Calculated properties

r²SCAN run on Cs2SiS3 (C2/m), +3% uniaxial strain along [100] finished: mean electron effective mass = 1.36 electron masses
GGA-PBEsol run on Ga4Al3Sb2As5 (R3m, rhombohedral) finished: volume = 24.5 Å³ per atom
r²SCAN run on CaPdGe (P21/c) finished: volume = 20.6 Å³ per atom
GGA-PBEsol run on CsY5S8 (C2/m, monoclinic), ε_biax = -2.4% in the (001) plane finished: volume = 25.6 Å³ per atom
r²SCAN+rVV10 run on KTi2F7 (Cmmm, orthorhombic) (remark: doubtful: it includes the strain energy of another functional's geometry) finished: formation energy = -3.60 eV per atom
r²SCAN-L run on AgCd5 (I4/mcm, tetragonal) finished: density of states within about 0.4 eV of the Fermi level = 0.320 states/eV per atom
r²SCAN+SOC run on Y3ScGeBiTe2 (Pm, monoclinic) finished: formation energy = -1.32 eV per atom
LDA run on NaAlS2 (P-3m1) finished: calculated smallest direct gap = 3.163 eV
HSE06 run on KAgO2 (Cmcm, orthorhombic) finished: volume = 19.3 Å³ per atom
HSEsol run on C12H4P2Se2 (P-1, triclinic), pressure: 6 GPa finished: calculated band gap = 0.68 eV
WC run on HfRh6Ga (P4/mmm, tetragonal) finished: density of states within about 0.2 eV of the Fermi level = 0.846 states/eV per atom
GGA-PBEsol run on Cu2AlBS4 (Aem2, orthorhombic) finished: volume = 16.0 Å³ per atom
HSE06 run on Ge2Se5 (C2/m, monoclinic) finished: volume = 27.1 Å³ per atom
MS1 run on RaSnCl6 (R-3, rhombohedral) finished: hole mass (harmonic mean over directions) = 3.030 m_e
SevenNet-l3i5 (machine-learned potential) run on TaMnRh6 (P4/mmm, tetragonal) finished: elastic constant C44 = 104.8 GPa, Poisson's ratio (Hill average) = 0.344, longitudinal speed of sound in a polycrystal = 5.181 km/s, transverse speed of sound in a polycrystal = 2.527 km/s, elastic Debye temperature = 346.5 K
GGA-PBEsol run on CuCPS (Pm) finished: energy relative to the R3m order with 40% unlike pairs = -62.38 meV/atom
r²SCAN run on TiPtGeSi (Pmn21, orthorhombic) finished: volume = 15.8 Å³ per atom
rev-vdW-DF2 run on W2Sn3S3Se7 (P3m1, trigonal) finished: formation energy = -0.30 eV per atom
GGA-PBEsol run on BaAuP (P-6m2, hexagonal), under uniaxial strain of +0.5% in the [0001] direction finished: density of states within about 0.2 eV of the Fermi level = 0.171 states/eV per atom, energy relative to the unstrained cell = 0.173 meV/atom, uniaxial stress, positive in tension = 0.380 GPa
WC run on YLuSb (P4/nmm, tetragonal), lattice fixed to that of YScSb finished: density of states within about 0.2 eV of the Fermi level = 0.719 states/eV per atom
rVV10 run on BiCrCl6 (C2, monoclinic), 120° magnetic spiral finished: net magnetic moment = 0.00 μB per atom
GGA-PBEsol run on Ba4SbO6 (R-3c, rhombohedral) finished: bulk modulus = 79 GPa
MEAM (force field) run on Mn2Fe2Co3 (R3m, rhombohedral) finished: shear modulus (Hill average) = 61.58 GPa, Young's modulus (Hill average) = 166.0 GPa, elastic constant C11 = 275.0 GPa, elastic constant C12 = 132.4 GPa, elastic constant C13 = 129.8 GPa, elastic constant C33 = 306.5 GPa
MACE-MPA-0 (machine-learned potential) run on Ge7S5SeTe (R3m, rhombohedral) finished: volume = 22.5 Å³ per atom